{"formula": "Nb2MoN3", "sg": "P-3m1", "xc": "PBE", "cell volume per atom [Å3/atom]": 10.6}
{"formula": "BiNiO₃", "sg": "No. 161", "case": "ferromagnetically ordered", "xc": "PBE", "cell volume per atom [Å3/atom]": 11.7}
{"formula": "LiPtF6", "sg": "R-3", "case": "+1.5% biaxial strain in the (0001) plane", "xc": "PBEsol", "cell volume per atom [Å3/atom]": 12.5}
{"formula": "theta-TaN", "case": "[11̄00] axis strained uniaxially by +2.4%", "xc": "vdW-DF", "density of states N(E) averaged over approximately EF ± 0.2 eV [states/eV per atom]": 0.027, "energy relative to the unstrained structure [meV per atom]": 10.33, "longitudinal stress in uniaxial tension (+) or compression (−) [GPa]": 12.28}